am-InGaZnO4, In atom (bonded to 5 O; 3.85 Å from the defect) at interstitial H (charge +1; as a hydroxyl; nearest metals Zn at 2.5 Å, In at 2.6 Å, Ga at 3.0 Å, In at 3.0 Å and In at 3.2 Å) by r2SCAN (remark: not checked against measurements; a learned potential made the glass; includes a lasting rearrangement of the glass; without the cell's charged background, about 0.2 eV higher per unit of positive charge; with the core hole its sign may differ) => initial-state In 1s binding-energy shift (relative to its element's mean in the defect-free film) -0.01 eV, initial-state In 1s binding-energy shift (relative to the same atom without the defect) -0.17 eV
monolayer of MoS2, then modified (S replaced by O: 2.9 per nm²), recoil ejection of MoO from the surface, kick along the outward normal to the group MoO as a whole with ligands that it shared with its neighbours, which has 4 Mo-S, 1 Mo-O and 2 O-Mo bonds to the surface and whose Mo lies 1.66 Å below the highest atom, 1.40 nm² cell at 0 K, one trajectory after a recoil of 19.29 eV by r2SCAN molecular dynamics => rise of the MoO (at 95.3 fs) 3.54 Å, rise of the MoO (at 118.99 fs) 4.03 Å, rise of the MoO (at 144.76 fs) 4.50 Å, rise of the MoO (at 183.36 fs) 5.00 Å, rise of the MoO (at 220.67 fs) 5.51 Å
clean Co(0001), MoCl5 adsorbed on a full inhibitor layer of acetylacetone (enol) (bound by Hacac → C5H7O2* + ½ H2; 2.7 per nm²), less one molecule per cell,, supercell area 1.47 nm², p_gas = 10 Pa by transition-state theory on optB88-vdW//r2SCAN+rVV10 (remark: not checked against measurements; the inhibitors move aside, over an unknown barrier; with estimated vibrations) => log10 of the equilibrium fractional coverage by the intact molecule, ignoring reactions (400 °C) 0.0
Ga vacancy near the interface of Al2O3 on GaN(0001), 6.1 Å inside GaN from its Ga-polar (0001) interface with Al2O3 (interface 1), bonded to 4 N by HSE06 (remark: one site in one model; the defect moves or rebonds away from this site; this method missed its lab check) => isotropic N-14 hyperfine coupling of the atom with the most spin (charge state +4) 62.3 MHz